Computed values

compound & symmetry & system & theory & remark & result \\
\hline
amorphous InGaZnO4 (cooled at 270 K/ps) & - & O atom (neighbours Ga at 1.91 Å (which has 5 O), Ga at 1.91 Å (5 O), In at 2.20 Å (5 O); 3.59 Å from the defect) at an O vacancy holding one H (charge -1; as H on metal; the missing O was bonded to 2 In and 1 Ga; nearest metals Zn at 1.5 Å, In at 1.9 Å, Zn at 2.1 Å, Zn at 2.6 Å and Ga at 3.0 Å) & LAK on r2SCAN geometries & such values missed their lab check; a learned potential made the glass; metals trap two of the electrons, and in HSE06 such forms are almost never as stable as charge +1; includes a lasting rearrangement of the glass & quadrupole coupling C_Q of ¹⁷O 3.06 MHz; field-gradient asymmetry η 0.78 \\
amorphous Si3N4 with 4.3 NH2 and 4.3 NH per nm² & - & inhibitor layer of ethanol (bound by EtOH → C2H5O* + H*, opening a bond of the surface), 1.16 nm² cell & optB88-vdW//r2SCAN+rVV10 & r2SCAN+rVV10 missed its lab check on layers' densities and losses; one patch of a glass that a learned potential made; sensitive to the site; the slab has a lower form; this layer may not form & reaction energy per added molecule (from 0 to 0.9 per nm²) -1.88 eV \\
monoclinic hafnium dioxide & P2₁/c, no. 14 & interstitial Ta (Taᵢ), spin-polarized, total moment 1 μB at charge state 0 and 0 μB at charge state -1 & HSE06 + one-dimensional multiphonon theory & such values missed their lab check badly, and real capture can be far faster & direct multiphonon capture cross-section at 300 K (electron capture at charge 0) 5.8e-15 cm²; direct multiphonon capture cross-section at 150 K (electron capture at charge 0) 8.3e-15 cm²; direct multiphonon capture cross-section at 450 K (electron capture at charge 0) 4.4e-15 cm²; direct multiphonon capture coefficient at 300 K (electron capture at charge 0) 5.4e-08 cm³/s; activation energy of the capture cross-section near 300 K (electron capture at charge 0) -0.02 eV \\
pristine Rh(111) & - & Si atom (bonded to N and 3 C; one of 2 alike) of intact adsorbed SiMe3(NHSiMe3), θ = 1.01 nm⁻² & r2SCAN ΔSCF on r2SCAN+rVV10 geometries & its lab check passed, but had no case like this; at best metastable, as a reacted form is lower & core-level Si 2p3/2 binding energy (from the Fermi level, calibrated to one measured line) 100.28 eV \\
ordinary-density a-SiO₂ constructed with a bond-switching algorithm & - & one Kr atom, single-cell bottleneck in a ring containing 7 silicon and 7 oxygen atoms, center-to-nearest-atom distance 2.3 Å in the pristine glass, closest approach 2.68 Å between Kr and O & r2SCAN+rVV10 & this method missed its lab check on average over such films; the glass is a bond-switching model & barrier to permeation (highest point of the easiest path through the glass, relative to the free gas) 1.49 eV; barrier to diffusion (highest point of the easiest path through the glass, relative to the lowest site) 1.62 eV; zero-point correction to the barrier to permeation 0.02 eV \\
zinc-blende GeSi & F-43m & Ir on Si's site & r²SCAN & - & Bader charge of the Ir atom (defect charge +1) -0.66 e; Bader charge of the Ir atom (defect charge 0) -0.73 e; Bader charge of the Ir atom (defect charge -1) -0.79 e \\
hexagonal palladium silicide & P-62m, no. 189 & exchange of a host Pd atom with a neighboring Pd vacancy, migration path starting at Pd on 3f and ending at Pd on 3g, path vector -0.34a + 0b + 0.5c, length 2.82 Å & RPBE & not checked against measurements; the crystal distorts easily, so it may depend on the cell & energy barrier 0.70 eV; energy barrier of the reverse jump 0.68 eV \\
V_O near the a-HfO₂/a-InGa₃Zn₂O₈ interface & - & 2.5 Å into the amorphous InGa3Zn2O8 from interface 1, total charge +1, reaction: H in the O vacancy → the vacancy + H on a nearby anion & r2SCAN + harmonic transition-state theory & one path at one site in one model; only H's modes are counted; no tunnelling; not checked against measurements & kinetic isotope effect on the forward rate, hydrogen over deuterium (at 125 °C) 2.0; kinetic isotope effect on the forward rate, hydrogen over deuterium (at 400 °C) 1.6; kinetic isotope effect on the reverse rate, hydrogen over deuterium (at 125 °C) 5.4; kinetic isotope effect on the reverse rate, hydrogen over deuterium (at 400 °C) 2.8 \\
Ge2O≡Si• center near the interface of HfO₂/SiO₂ with Si₀.₇₅Ge₀.₂₅(001) coherently strained to Si & - & 0.4 Å into the Si0.75Ge0.25 from interface 4, the lower (001) face of Si0.75Ge0.25 against SiO2, total charge +1, reaction: Si-H + H on an anion → bare Si + H2 & HSE06 + transition-state theory with a kT/h prefactor & one path at one site in one model; the reactants have a lower arrangement; this method missed its lab check & log10 of the zero-point-corrected forward rate per second (at 125 °C) 4.3; log10 of the zero-point-corrected forward rate per second (at 400 °C) 8.1 \\
polar orthorhombic (Pca21) HfO₂ with 6.25% Si on the cation sites, the dopants filling adjacent cation planes in turn, normal to the b axis & - & Hf₃₀Si₂O₆₄ cell at zero stress, coherent polarization reversal in which polar layers become spacers and vice versa & r2SCAN+rVV10 & - & mean travel of the anions relative to the cations 0.395 Å; effective charge of an anion over its travel -1.93 e \\
Ta(C₂H₄)F₄ adspecies on the Al termination of Al₃Ta(110) & - & - & rev-vdW-DF2 & this method missed its lab check; some starts fell apart, so it may be short-lived & formation energy (against Ta(s), CH4(g), HF(g) and H2(g)) -4.64 eV \\
clean MgO(100) slab & - & O atom (bonded to C, and to Mg of the surface) of intact adsorbed HCOOH, θ = 0.71 nm⁻² & r2SCAN ΔSCF on r2SCAN+rVV10 geometries & at best metastable, as a reacted form is lower & core-level O 1s binding energy (from the vacuum level of the adsorbate-free surface, calibrated to one measured line) 535.08 eV; core-level O 1s binding-energy shift (relative to the substrate's own line) 1.20 eV; initial-state part of the O 1s shift (relative to the substrate's own line) 0.42 eV; final-state (screening) part of the O 1s shift (relative to the substrate's own line) 0.78 eV \\